Within r²SCAN+rVV10, CuYP2S6 (monolayer, CuInP2S6-type) (uniform polarization reversal at fixed lattice, starting with the dipole pointing up, s is the path length over all atoms) (remark: not checked against measurements) is found to have an energy relative to the start at s = 0.29 Å of 28.2 meV per 10-atom cell, an energy relative to the start at s = 0.58 Å of 86.2 meV per 10-atom cell, an energy relative to the start at s = 0.9 Å of 129.9 meV per 10-atom cell, an energy relative to the start at s = 1.2 Å of 132.5 meV per 10-atom cell and an energy relative to the start at s = 1.51 Å of 134.6 meV per 10-atom cell.